Simulation summary

Compound; Space group; System; Method; Result
HfGeSi2O8; P3; -1.6% biaxial strain in the (0001) plane; PET-OMAD-S (machine-learned potential); "strain energy per atom 1.263 meV/atom; mean in-plane stress σ∥ (positive = tensile) -0.694 GPa"
MoW₄Ta₂; #166; uniaxial strain ε = +1.2% along [0001]; PET-OMat-S (machine-learned potential); "strain energy per atom 1.794 meV/atom; σ_uniaxial (tensile > 0) 2.842 GPa"